Computed values

HSE06 on r2SCAN geometries gives an O atom (bonded to 2 In and 1 Ga; 3.11 Å from the defect) at an O vacancy holding one H (charge +1; as H on metal; the missing O was bonded to 1 In, 1 Ga and 1 Zn; nearest metals Ga at 1.6 Å, Zn at 2.1 Å, In at 2.5 Å, Zn at 3.0 Å and In at 3.6 Å) in low-density a-InGaZnO₄ model with ρ = 5.24 g·cm⁻³ (remark: such values missed their lab check; a learned potential made the glass) a ¹⁷O quadrupole coupling constant (C_Q) of 5.73 MHz.